{"formula": "MnNi6As", "sg": "P4/mmm", "xc": "DFT-r2SCAN", "formation energy per atom [eV per atom]": -0.17}
{"formula": "Pt4Ag", "sg": "I4/m", "xc": "DFT-r2SCAN", "formation energy per atom [eV per atom]": 0.02}
{"formula": "Ag2HgSiSe4", "sg": "Pc", "xc": "r2SCAN+rVV10", "formation energy per atom [eV per atom]": -0.30}
{"formula": "PaNBr", "sg": "R-3m", "xc": "optB86b-vdW", "formation energy per atom [eV per atom]": -1.84}